the gas-phase reaction Y(OEt)3 → YH(OEt)2 + MeCHO | ωB97M(2)//PBE0-D3(BJ) (remark: not checked against measurements) | reaction enthalpy change, ΔH_rxn (298 K) 241.6 kJ mol⁻¹
metathesis reaction InCl3 + SiH2Cl2 → InHCl2 + SiHCl3 in the gas phase | ωB97M-V//ωB97X-D3(BJ) (remark: not checked against measurements) | enthalpy change from reactants to products at 298 K -8.8 kJ mol⁻¹ | Δ_rG(100 °C, 1 bar) -10.3 kJ mol⁻¹ | Δ_rG(200 °C, 1 bar) -11.3 kJ mol⁻¹ | Δ_rG(300 °C, 1 bar) -12.4 kJ mol⁻¹ | Δ_rG(400 °C, 1 bar) -13.7 kJ mol⁻¹
gas-phase oxidative addition MoCp2 + HI → MoHCp2I | ωB97M-V//ωB97X-D3(BJ) (remark: this method missed its lab check on transition metals' reaction enthalpies) | enthalpy change from reactants to products at 298 K -178.9 kJ mol⁻¹ | Δ_rG(100 °C, 1 bar) -114.4 kJ mol⁻¹ | Δ_rG(200 °C, 1 bar) -97.4 kJ mol⁻¹ | Δ_rG(300 °C, 1 bar) -80.4 kJ mol⁻¹ | Δ_rG(400 °C, 1 bar) -63.5 kJ mol⁻¹
gas-phase reaction ZrH4 + NH3 → ZrH3(NH2) + H2 | ωB97M(2)//PBE0-D3(BJ) (remark: not checked against measurements) | reaction enthalpy change, ΔH_rxn (298 K) -133.5 kJ mol⁻¹
gas-phase reaction Ti(OiPr)4 + H2S → Ti(OiPr)3(SH) + iPrOH | PBE0-D3(BJ) (remark: not checked against measurements) | reaction enthalpy change, ΔH_rxn (298 K) 29.0 kJ mol⁻¹ | reaction entropy change at 298 K, 1 bar 40 J/(mol K)
gas-phase reaction HfI4 + H2S → HfI3(SH) + HI | r²SCAN-D4//PBE0-D3(BJ) (remark: not checked against measurements) | reaction enthalpy change, ΔH_rxn (298 K) 47.8 kJ mol⁻¹
the gas-phase ligand exchange TiCpCl3 + Si2H6 → TiHCpCl2 + SiH3SiH2Cl | PW6B95-D3(BJ)//ωB97X-D3(BJ) (remark: not checked against measurements) | enthalpy change from reactants to products at 298 K 68.4 kJ mol⁻¹
the gas-phase reaction Si(CH3)3(N(C(CH3)(NCH3))(CH3)) → Si(CH2)(CH3)(N(C(CH3)(NCH3))(CH3)) + CH4 | r²SCAN-D4//PBE0-D3(BJ) (remark: not checked against measurements) | molar enthalpy of reaction at 298 K 166.0 kJ mol⁻¹